Simulation summary

low-density a-InGaZnO4 (ρ = 4.75 g/cm³), O atom (bonded to 3 In and 1 Ga; 3.19 Å from the defect) at interstitial H (charge -1; as H on metal; nearest metals Ga at 1.7 Å, In at 2.0 Å, In at 2.4 Å, In at 3.2 Å and Ga at 3.4 Å) | LAK on r2SCAN geometries (remark: such values missed their lab check; a learned potential made the glass; usually not the lowest form at this charge) | quadrupole coupling C_Q of ¹⁷O -2.63 MHz
reaction Mo(CO)6(g) + Si2Cl6(g) + 3 H2(g) → MoSi2(s) + 6 CO(g) + 6 HCl(g) | CCSD(T) with measured sublimation enthalpies and rev-vdW-DF2's formation energy of the solid | reaction enthalpy at 298 K 5.19 eV
amorphous indium gallium zinc oxide with an atomic ratio of In:Ga:Zn = 4:2:3, O atom (bonded to 2 In and 1 Zn; 3.66 Å from the defect) at an O vacancy (charge +2; the missing O was bonded to 3 In and 1 Ga; nearest metals In at 2.0 Å, In at 2.4 Å, In at 2.7 Å, Ga at 2.9 Å and In at 3.2 Å) | DFT-r2SCAN (remark: not checked against measurements; a learned potential made the glass; without the cell's charged background, about 0.2 eV higher per unit of positive charge; with the core hole its sign may differ) | initial-state O 1s binding-energy shift (relative to its element's mean in the defect-free film) -0.09 eV | initial-state O 1s binding-energy shift (relative to the same atom without the defect) 0.33 eV
gas-phase reaction Cr(CO)6 → Cr(CO)5 + CO | CCSD(T)//PBE0-D3(BJ) | bond dissociation enthalpy at 298 K 177.6 kJ/mol
SiHN(CH3)2/t-WSi2(112) (Si-terminated) | r2SCAN+rVV10//rev-vdW-DF2 (remark: the same calculation in rev-vdW-DF2 missed its lab check; the surface itself rearranges) | formation energy (against CH4(g), NH3(g), SiH4(g) and H2(g)) 0.35 eV
Al in Fm-3m, No. 225, cleavage fracture on a (111) plane decorated with Pt_Al substitutional defects, Γ_Pt = 3.63 nm⁻² (1 per 4 primitive 2D cells), cell charge q = 0, cleaved between atomic planes spaced by 2.30 Å | RPBE on rescaled r2SCAN geometries (remark: not checked against measurements) | change in the rigid work of separation per Pt atom (from the pure crystal's) 0.17 eV | peak traction (in rigid separation, estimated at r2SCAN's peak opening) 12.1 GPa | relative change in the peak traction (from the pure crystal's, estimated at r2SCAN's peak opening) 12.0 %
gas-phase dissociation CH2OMe → OCH3 + CH2, parent molecule: methoxymethyl radical | r2SCAN-D4//ωB97X-D3(BJ) (remark: not checked against measurements) | bond dissociation energy at 0 K 3.90 eV
reaction Mo(CH2CHCH2)Cp(CO)2* → Mo(CH2CHCH2)Cp(CO)* + CO* on Mo(110) precovered with 1.7 CH2CHCH2 per nm², 1.75 nm² of surface per periodic cell | harmonic transition-state theory on optB88-vdW//rev-vdW-DF2 (remark: the same calculation in rev-vdW-DF2 missed its lab check on clean surfaces' barriers; an adsorbed state may be short-lived; may be too fast, as any rise to the separated fragments isn't counted) | log10 of the forward rate constant in s⁻¹ (200 °C) 11.4 | log10 of the forward rate constant in s⁻¹ (300 °C) 11.7 | log10 of the forward rate constant in s⁻¹ (400 °C) 11.9
gaseous PHF⁺, singlet, cation of: fluorohydridophosphorus | ωB97X-D3(BJ) | harmonic wavenumber (mode 1 of 3 in ascending order) 1026 cm-1 | harmonic wavenumber (mode 2 of 3 in ascending order) 1043 cm-1 | harmonic wavenumber (mode 3 of 3 in ascending order) 2396 cm-1
defect complex of an oxygen vacancy and an added hydrogen atom near the a-HfO2/a-InGaZn4O7 heterointerface, within non-crystalline InGaZn4O7, 1.8 Å from interface no. 1 | TASK (remark: one site in one model; a metastable level in HSE06; the glass itself may hold the carrier; the passivant doesn't stay bonded at the defect; includes a wider rearrangement of the stack; the same calculation in HSE06 missed its lab check) | transition level above valence band of amorphous InGaZn4O7 (+3/+2) 2.17 eV | transition level above valence band of amorphous InGaZn4O7 (+2/+1) 1.93 eV
amorphous indium gallium zinc oxide with an atomic ratio of In:Ga:Zn = 1:1:4, O atom (bonded to 1 Ga and 3 Zn; 3.61 Å from the defect) at interstitial H (charge +1; as a hydroxyl; nearest metals In at 2.5 Å, Zn at 2.5 Å, Zn at 2.5 Å, Zn at 2.7 Å and In at 2.8 Å) | LAK on r2SCAN geometries (remark: such values missed their lab check; a learned potential made the glass; includes a lasting rearrangement of the glass) | quadrupole coupling C_Q of ¹⁷O -4.24 MHz
rock-salt ZrN in Fm-3m, C migration by the vacancy mechanism, path: the lowest for long-range travel, on N's site, paired with a vacancy of N | RPBE (remark: not checked against measurements) | migration barrier 4.47 eV
TiCa2O4 in Pbca, No. 61 | DD-PBE0 on r2SCAN+rVV10 geometries | calculated band gap 4.27 eV
B adatom layer on the (10-11) face of ruthenium, 0.93 nm² of surface per periodic cell | RPBE//rev-vdW-DF2 | mean formation energy per adsorbate (22.7 per nm², against BH3(g) and H2(g)) -1.16 eV | mean formation energy per adsorbate (23.8 per nm², against BH3(g) and H2(g)) -1.15 eV
amorphous silicon oxycarbide with 9% C and no H (modelled as Si42C10O64), reaction Si-C + H2 → Si-H + H-C of one molecule with one Si-C bond, at one 2.05 Å bond picked for a low transition state, with the attacked Si bonded to 2 O and 2 C, and the leaving C to 4 Si at angles of 100°, 101° and 113° to the bond | r2SCAN on r2SCAN+rVV10 geometries (remark: not checked against measurements; the glass is a bond-switching model) | energy of the molecule beside the bond before it reacts (relative to the free gas and the empty glass) -0.03 eV
zinc blende SiGe, defect pair of oxygen in an interstitial position and a vacant germanium site, ordered alloy, ground-state structure in each charge state | DFT-r2SCAN (remark: not checked against measurements) | lowest principal value of the elastic dipole (positive if it expands the crystal) (charge 0) -14.5 eV | middle principal value of the elastic dipole (positive if it expands the crystal) (charge 0) -14.1 eV | highest principal value of the elastic dipole (positive if it expands the crystal) (charge 0) 3.7 eV
NiB in Cmcm, No. 63 | LAK (remark: not checked against measurements) | Fermi surface area summed over both spins 27.9 Å⁻² | mean Fermi velocity 5.81 ×10⁵ m/s | density of states at the Fermi level 0.253 states/(eV atom)
diamond cubic Si in Fd-3m, N on Si's site next to interstitial O, charge 0, spin 1/2, about C1 symmetry, nucleus: N with 3 Si at 1.79 to 1.85 Å, part of the defect, 3.21 Å from the atom with the most spin | DFT-HSE06 | net p spin on the atom (in its PAW sphere) 0.022 electrons
an isolated pair of neutral Na and Pb atoms, lowest electronic state found, relative to the separate atoms | scalar-relativistic r2SCAN (remark: not checked against measurements; lacks spin-orbit coupling, which matters here) | interaction energy (2.6 Å apart) -1.055 eV
the reaction NH3* + Br* → NH2* + HBr* on Al-terminated Al3Ta(110) | harmonic transition-state theory on rev-vdW-DF2 (remark: this method missed its lab check on barriers; a lower minimum lies just before the saddle) | log10 of the forward rate constant in s⁻¹ (200 °C, per site at unit coverages) -1.6 | log10 of the forward rate constant in s⁻¹ (300 °C, per site at unit coverages) 0.7 | log10 of the forward rate constant in s⁻¹ (400 °C, per site at unit coverages) 2.4
Nb(NMe2)5 adsorbed on bare Cu(111), non-dissociative adsorption, θ = 0.67 nm⁻² | vdW-DF2 (remark: the same calculation in r2SCAN+rVV10 missed its lab check) | adsorption energy (negative if bound) -0.79 eV
the gas-phase dissociation SiMe3(NHSiMe3) → SiMe2(NHSiMe3) + CH3 | ωB97M-V//ωB97X-D3(BJ) (remark: not checked against measurements) | bond dissociation energy at 0 K 4.02 eV
surface reaction Co(CH2CHCH2)(CO)2_ads → Co(CH2CHCH2)(CO)_ads + CO_ads over Co(0001) | RPBE//rev-vdW-DF2 (remark: this method puts whole depositions too far uphill) | reaction energy (each species adsorbed separately) -0.12 eV
Ge(100)-(2×1)-H phase with all dimers doubly occupied as H–Ge–Ge–H, band of the symmetric N-C stretch of CH3 bonded to N (mixed with the rock of CH3 bonded to N; 3 modes per cell) at the reacting site after the step Ge-H* + Hf(NMe2)4 → Ge-Hf(NMe2)3* + HNMe2, cell covering 1.3 square nanometres | rev-vdW-DF2 (remark: the product may have lower forms) | mean length of the stretching bonds 1.455 Å
single Si-on-Ni antisite defect 1.6 Å under the NiSi(010) surface with Ni/Si termination, lattice parameters b < a < c | RPBE on rescaled rev-vdW-DF2 geometries (remark: the same calculation in rev-vdW-DF2 missed its lab check on pure metals; metastable, as a structure with a displaced host atom lies lower) | substitution energy (Si taken from solid Si, Ni returned to ferromagnetic solid Ni) 1.80 eV | segregation energy (from the like site 5.0 Å deep, negative if this site is favored) -0.67 eV
yttrium-doped wurtzite GaN (33.3% of cation sites), (0001) film, -1% epitaxial strain, one Ga32Y16N48 SQS supercell | r2SCAN+rVV10 | density 5.703 g/cm³ | effective polar phonon frequency (perpendicular to c) 489 cm-1 | effective polar phonon frequency (along c) 416 cm-1
CH3N* → CH3* + N* on Si-terminated TiSi(210) (b < c < a) | harmonic transition-state theory on rev-vdW-DF2 (remark: this method missed its lab check on barriers) | log10 of the forward rate constant in s⁻¹ (200 °C) -3.7 | log10 of the forward rate constant in s⁻¹ (300 °C) -0.7 | log10 of the forward rate constant in s⁻¹ (400 °C) 1.4 | log10 of the backward rate constant in s⁻¹ (300 °C, per site at unit coverages) 0.4
amorphous In-Ga-Zn oxide (In:Ga:Zn = 1:3:6), O atom (bonded to 1 In, 1 Ga and 2 Zn at 1.88 to 2.25 Å), defect-free, quenched sample 2 | r2SCAN with semicore states (remark: such values missed their lab check; a learned potential made the glass) | quadrupole coupling C_Q of ¹⁷O -2.25 MHz
methylated amorphous SiO2 (a model of SiOCH), with 2.8 Si-CH3 and 1.4 OH per nm², reaction OH* + APTES → C9H22NO3Si* + H2O (APTES = (3-aminopropyl)triethoxysilane), 1.45 nm² cell, gas at 10 Pa | transition-state theory on ωB97M-V//r2SCAN+rVV10 (remark: r2SCAN+rVV10 missed its lab check on sticking probabilities; one patch of a glass that a learned potential made; the slab may have a lower form; with estimated vibrations) | log10 of the net rate per site in s⁻¹, ignoring competing reactions (150 °C) -9.6 | log10 of the net rate per site in s⁻¹, ignoring competing reactions (250 °C) -8.8 | log10 of the net rate per site in s⁻¹, ignoring competing reactions (350 °C) -8.3 | log10 of the net rate per site in s⁻¹, ignoring competing reactions (450 °C) -7.9
amorphous In-Ga-Zn oxide (In:Ga:Zn = 1:2:1), In atom (neighbours O at 2.10, 2.16, 2.21, 2.22, 2.25 and 2.34 Å; nearest metal Zn at 2.92 Å; 2.89 Å from the defect) at interstitial H (charge 0; as H on metal; nearest metals Zn at 1.7 Å, Ga at 2.5 Å, Ga at 2.8 Å, Ga at 2.9 Å and In at 2.9 Å) | HSE06 on r2SCAN geometries (remark: a learned potential made the glass; this method's Ga and In couplings were 30 to 70% too small in two measured radicals; the isotropic part lacks core polarization; this form is never the stable one in HSE06) | isotropic ¹¹⁵In hyperfine coupling -28.7 MHz | principal ¹¹⁵In hyperfine value (smallest in size) -27.4 MHz | principal ¹¹⁵In hyperfine value (middle in size) -28.4 MHz | principal ¹¹⁵In hyperfine value (largest in size) -30.2 MHz
Ta in P42/mnm, No. 136, substitutional ruthenium, lowest-energy inequivalent site | DFT-r2SCAN | Bader charge of Ru -1.72 e | magnetic moment of Ru 0.0 μB | relaxation volume -5.3 Å³ | shortest Ru-Ta distance 2.67 Å
hafnon (HfSiO4), defect pair of hydrogen in an interstitial position and a vacant oxygen site, charge -2, spin 1/2, about C1 symmetry, nucleus: Hf with 1 H at 1.86 Å and 6 O at 2.20 to 2.64 Å, with the most spin | r2SCAN on HSE06 geometries | net spin on the atom (in its Voronoi cell) 0.343 electrons